Simulation summary

| Crystal | Case | Functional | Remark | eQV_zz/h at the ⁷⁵As nucleus [MHz] |
|---|---|---|---|---|
| gallium monoarsenide | Si(Ga)-V(Ga) associate, charge 0, spin 1, about C1 symmetry, nucleus: As with 1 Si at 2.36 Å and 2 Ga at 2.46 to 2.48 Å, 3.9 Å from the atom with the most spin | r²SCAN on HSE06 geometries | the ground state is unsure; the sign means little, as η is near 1 | 70.5 |